Calculated properties

reaction NiCp(NO)(g) + 4 N2O(g) → Ni(s) + 5 CO(g) + 5/2 H2(g) + 9/2 N2(g) / CCSD(T) with measured sublimation enthalpies / 298 K reaction enthalpy -10.94 eV
bulk BAs (F-43m) in which Si substitutes for 3.12% of the As (N_Si = 1.1×10²¹ cm⁻³), periodic dopants in the neutral charge state, lattice vectors of the r2SCAN-relaxed undoped host, spin-orbit effects omitted / LAK on r2SCAN geometries (remark: the same calculation in HSE06 missed its lab check) / calculated doping-induced change in the separation of the host-like conduction and valence band edges -0.052 eV